Simulation summary

formula	symmetry	case	functional	average displacement of first-nearest-neighbor atoms away from the defect site [Å]	largest displacement of a host atom [Å]
PdTe2	Pnma	neutral Te vacancy (site 2 of 2), 24-atom cell	r2SCAN	0.147	0.445
Sc2AsTe	P63/mmc	neutral Sc monovacancy (VSc), 32-atom supercell	r2SCAN	-0.005	0.073